Calculated properties

ZnAg3 [#221] by r2SCAN meta-GGA → density of states within about 0.2 eV of the Fermi level 0.258 states/eV per atom, mean Fermi velocity 12.45 10⁵ m/s, shear modulus (Hill average) 29.39 GPa, Young's modulus (Hill average) 80.60 GPa, elastic constant C11 123.6 GPa, elastic constant C12 94.56 GPa
Rb2ZrClBr5 [#107] by SCAN+rVV10 (remark: doubtful) → mean electron effective mass 1.40 m_e
Cr2MoVN4 [#156], P3m1 order with 9% unlike pairs by DFT (PBEsol) → density of states within about 0.4 eV of the Fermi level 0.570 states/eV per atom, energy relative to the P-6m2 order with 18% unlike pairs 19.20 meV/atom
Rb2KCu3Sb2 [R-3m] by HSE06 hybrid DFT (remark: doubtful: it includes the strain energy of another functional's geometry) → formation energy -0.30 eV/atom
bismuth bromide [#14] by DFT-LDA → computed smallest direct gap 2.493 eV
Ca3LaSe4 [#65] by DFT-LDA → computed band gap 0.00 eV
ZrPt3Ge2Si2 [Pm] by r2SCAN meta-GGA → volume 17.3 Å³/atom
NbNi4 [#166] by r²SCAN+rVV10 → volume 12.1 Å³/atom
LiAlSnPbO6 [#146] by DFT (PBEsol) → formation energy -1.86 eV/atom
Cs2SeI6 [Fm-3m] by DFT (PBEsol) → computed band gap 0.62 eV
AgCu2PTe4 [I-42m] by r2SCAN meta-GGA → density 5.963 g/cm³, mean distance to the nearest neighbour 2.573 Å, lattice constant a 6.138 Å, lattice constant c 11.47 Å, mean distance from the Te site to its 4 nearest neighbours 2.606 Å
La2ScInN [#123] by BEEF-vdW → density of states within about 0.2 eV of the Fermi level 0.899 states/eV per atom, shear modulus (Hill average) 39.36 GPa, Young's modulus (Hill average) 99.61 GPa, elastic constant C11 130.0 GPa, elastic constant C12 14.80 GPa, elastic constant C13 58.63 GPa